Formula & Case & Method & Remark & Result \\
\hline
amorphous InGaZnO₄ & O atom (of those within 4 Å) whose 1s level changes most at interstitial H (charge -1) & LAK on r2SCAN geometries & such values missed their lab check; a learned potential made the glass; some sites aren't minima in HSE06; some sites include a lasting rearrangement of the glass; most sites probably have a lower form & ¹⁷O NMR quadrupolar coupling magnitude abs(C_Q), averaged over the 8 sites with 2 O–In and 1 O–Ga bonds each 4.30 MHz; size of the quadrupole coupling C_Q of ¹⁷O (mean over the 5 sites where it's bonded to 2 In, 1 Ga and 1 Zn) 3.16 MHz; size of the quadrupole coupling C_Q of ¹⁷O (mean over the 3 sites where it's bonded to 3 In) 4.82 MHz; ¹⁷O NMR quadrupolar coupling magnitude abs(C_Q), averaged over the 3 sites with 1 O–In and 2 O–Ga bonds each 4.59 MHz; size of the quadrupole coupling C_Q of ¹⁷O (mean over the 4 sites where it's bonded to 1 In, 1 Ga and 1 Zn) 3.89 MHz; size of the quadrupole coupling C_Q of ¹⁷O (mean over the 16 sites where it's bonded to 1 In, 1 Ga and 2 Zn) 2.36 MHz \\
amorphous indium gallium oxide with an atomic In:Ga ratio of 2:1 & O atom (of those within 4 Å) whose 1s level changes most at interstitial H (charge -1) & HSE06 on r2SCAN geometries & such values missed their lab check; a learned potential made the glass; some sites include a lasting rearrangement of the glass; most sites probably have a lower form & mean magnitude of the ¹⁷O quadrupolar coupling constant C_Q over 8 sites 4.45 MHz; unsigned ¹⁷O QCC (C_Q), min. over 8 sites 2.56 MHz; largest absolute ¹⁷O quadrupole coupling constant C_Q among 8 sites 6.27 MHz; ¹⁷O C_Q magnitude std. dev. (1σ, 8 sites) 1.17 MHz \\
amorphous multicomponent oxide with In, Ga and Zn cations in a mole ratio of 5:1:6 & O atom (of those within 4 Å) whose 1s level changes most at an O vacancy holding one H (charge -1; with two electrons trapped on metals) & r2SCAN meta-GGA & such values missed their lab check; a learned potential made the glass; most sites may ionize in a larger cell; some sites aren't minima in HSE06; some sites include a lasting rearrangement of the glass; most sites are probably less stable than at charge +1 & mean magnitude of the ¹⁷O quadrupolar coupling constant C_Q over 12 sites 3.31 MHz; unsigned ¹⁷O QCC (C_Q), min. over 12 sites 1.55 MHz; largest absolute ¹⁷O quadrupole coupling constant C_Q among 12 sites 4.99 MHz; ¹⁷O C_Q magnitude std. dev. (1σ, 12 sites) 1.12 MHz \\
amorphous indium gallium oxide with an atomic In:Ga ratio of 1:1 & O atom (of those within 4 Å) whose 1s level changes most at an O vacancy holding one H (charge -1; with two electrons trapped on metals) & LAK on r2SCAN geometries & such values missed their lab check; a learned potential made the glass; some sites may ionize in a larger cell; most sites are probably less stable than at charge +1 & mean magnitude of the ¹⁷O quadrupolar coupling constant C_Q over 10 sites 3.29 MHz; unsigned ¹⁷O QCC (C_Q), min. over 10 sites 1.40 MHz; largest absolute ¹⁷O quadrupole coupling constant C_Q among 10 sites 5.40 MHz; ¹⁷O C_Q magnitude std. dev. (1σ, 10 sites) 1.54 MHz \\